Computed values

formula, symmetry, system, method, remark, result
the reaction N2H4* → 2 NH2* on Mo(321) precovered with 1.2 PhEt per nm², -, "1.67 nm² cell, PhEt: ethylbenzene", harmonic transition-state theory on optB88-vdW//rev-vdW-DF2, the same calculation in rev-vdW-DF2 missed its lab check on clean surfaces' barriers, "log10 of the forward rate constant in s⁻¹ (200 °C) 12.9; log10 of the forward rate constant in s⁻¹ (300 °C) 13.0; log10 of the forward rate constant in s⁻¹ (400 °C) 13.1; log10 of the backward rate constant in s⁻¹ (300 °C, per site at unit coverages) -19.3"
Ru2Si, "Pnma, #62", "carbon interstitial complexed with a ruthenium vacancy, vacancy on the 4c Ru site whose nearest neighbor is Si at 2.44 Å, in another hole beside the vacant site", r2SCAN + defect scattering theory, "not checked against measurements; less reliable, as a host atom has left its site", residual resistivity in the dilute limit (averaged over directions) 68.8 μΩ cm per at.%; residual resistivity in the dilute limit (along a) 95.8 μΩ cm per at.%; residual resistivity in the dilute limit (along b) 37.7 μΩ cm per at.%; residual resistivity in the dilute limit (along c) 73.0 μΩ cm per at.%